formula	case	functional	remark	result
the Σ3 (55-4)/(-1-18)[1-10] asymmetric tilt grain boundary in bcc Nb	-	r²SCAN + Landauer transport	this method missed its lab check; may not be converged	specific resistance 0.475 fΩ m²; mean electron reflection probability (incident from the (55-4) grain) 46.8 %; mean electron reflection probability (incident from the (-1-18) grain) 48.1 %; Landauer conductance per area 0.9995 ×10¹⁵ S/m²
Σ5 (210)[001] symmetric tilt grain boundary in C11b WSi2	-	LAK + Landauer transport	the same calculation in r2SCAN missed its lab check on pure metals' clean boundaries; sensitive to the cell, as the crystal has few channels	specific resistance 8.34 fΩ m²; mean electron reflection probability 51.8 %; Landauer conductance per area 0.06211 ×10¹⁵ S/m²
Σ33 (554)[1-10] symmetric tilt grain boundary in bcc Mo	-	PBEsol + Landauer transport	the same calculation in r2SCAN missed its lab check	specific resistance 0.792 fΩ m²; mean electron reflection probability 49.8 %; Landauer conductance per area 0.6283 ×10¹⁵ S/m²
extrinsic stacking fault on (1 1 1) with displacement vector 1/6[1 1 -2] on each of two planes in fcc Rh	-	LAK + Landauer transport	the same calculation in r2SCAN missed its lab check	specific resistance 0.0658 fΩ m²; mean electron reflection probability 12.8 %; Landauer conductance per area 1.949 ×10¹⁵ S/m²
Σ3 (441)/(225)[1-10] asymmetric tilt grain boundary in CsCl-type IrAl	-	r²SCAN + Landauer transport	this method missed its lab check on pure metals' clean boundaries; may not be converged	specific resistance 8.63 fΩ m²; mean electron reflection probability (incident from the (441) grain) 72.7 %; mean electron reflection probability (incident from the (225) grain) 73.0 %; Landauer conductance per area 0.08439 ×10¹⁵ S/m²
Σ19 (32-50)[0001] symmetric tilt grain boundary in hcp Ru	-	r²SCAN + Landauer transport	this method missed its lab check; a lower structure may exist	specific resistance 0.409 fΩ m²; mean electron reflection probability 37.6 %; Landauer conductance per area 0.9185 ×10¹⁵ S/m²
bcc Mo(001) / fcc Rh(001) junction	bottom layer named first, 10:13 surface-cell coincidence, residual strain ≤ 1.4%, close-packed rows at 15° to those of the preceding crystal	LAK + Landauer transport	the same calculation in r2SCAN missed its lab check; an idealized interface	specific resistance 1.42 fΩ m²; mean electron reflection probability (incident from the lower Mo) 60.0 %; mean electron reflection probability (incident from the upper Rh) 79.1 %; Landauer conductance per area 0.4903 ×10¹⁵ S/m²
interface between fcc Cu(001) and hcp Ru(10-10)	bottom layer named first, 11:6 surface-cell coincidence, residual strain ≤ 1.8%, close-packed rows at 18° to those of the preceding crystal	PBEsol + Landauer transport	the same calculation in r2SCAN missed its lab check; an idealized interface	specific resistance 0.903 fΩ m²; mean electron reflection probability (incident from the lower Cu) 47.4 %; mean electron reflection probability (incident from the upper Ru) 58.4 %; Landauer conductance per area 0.5859 ×10¹⁵ S/m²